ωB97M-V//ωB97X-D3(BJ) gives gaseous Ir(O2CH)⁻ (rearranged, anion of: (formato)iridium) (remark: a ground state's spin is unsure) a ground-state spin multiplicity of 2.
HSE06 ΔSCF on r2SCAN+rVV10 geometries gives a Hf atom (bonded to 4 Br, and to 3 O of the surface) of intact adsorbed HfBr4 on hydroxyl-terminated α-Al$_{2}$O$_{3}$(0001) at a bridging OH coverage of 15.3 nm⁻² (θ = 0.73 nm⁻²) (remark: not checked against measurements; less sure for a transition metal in a compound) a core-level Hf 4f7/2 binding-energy shift (relative to Hf bonded to 4 Br in gaseous HfBr4) of -2.56 eV.
ωB97X-D3(BJ) predicts that gaseous Rh(CO)2(NO) (name: dicarbonyl(nitrosyl)rhodium) has a zero-point energy of 0.621 eV and a highest harmonic wavenumber of 2197 cm-1.
RPBE//r2SCAN+rVV10 predicts that the reaction GeCl2(g) → GeCl2* (addition to dangling bonds; the Ge atom bridges the two sites) at the two atoms of one dimer (bare Si and bare Si) on otherwise H-covered Si(001)-2×1 (2.36 nm² cell) (remark: not checked against measurements) has a reaction energy (from the separated reactants to the product) of -0.94 eV.
r2SCAN + T-matrix and Boltzmann transport gives P substituting for B in cubic BAs (neutral defects at 1e20 cm⁻³) (remark: this method missed its lab check; rough, as its electronic state depends on the k-points) a mean phonon-defect scattering rate from the mass change alone (1.5 THz) of 0.017 ns⁻¹, a mean phonon-defect scattering rate from the mass change alone (2 THz) of 0.057 ns⁻¹, a mean phonon-defect scattering rate from the mass change alone (3 THz) of 0.37 ns⁻¹, a mean phonon-defect scattering rate from the mass change alone (4 THz) of 2.0 ns⁻¹, a mean phonon-defect scattering rate from the mass change alone (6 THz) of 4.2 ns⁻¹ and a mean phonon-defect scattering rate from the mass change alone (8 THz) of 1.1 ns⁻¹.
r2SCAN meta-GGA predicts that O$_{i}$ migration in Cu (Fm-3m) (path: the lowest for long-range travel) has a migration barrier of 0.61 eV.
DFT (PBEsol) gives the polar Pca2₁ phase of ZrO$_{2}$ with 3.12 cat.% Ca and compensating vacancies on 1.56% of O sites (coherently strained (001) film, +3% biaxial, disorder represented by one Zr$_{31}$CaO$_{63}$ quasirandom cell, single ferroelectric domain, 1-axis long, 3-axis parallel to the fluorite-referenced polarization) (remark: not checked against measurements) an elastic constant C11 of 158 GPa, an elastic constant C22 of 310 GPa, an elastic constant C33 of 308 GPa, an elastic constant C23 of 94 GPa, an elastic constant C13 of 50 GPa and an elastic constant C12 of 29 GPa.
r2SCAN meta-GGA gives an oxygen divacancy in hexagonal GeO$_{2}$ (ground-state configuration in each charge state) (remark: not checked against measurements) a relaxation volume (charge -1, Fermi level at the valence band top) of -6.1 Å³ and a relaxation volume (charge -1, Fermi level at the conduction band bottom) of -12.7 Å³.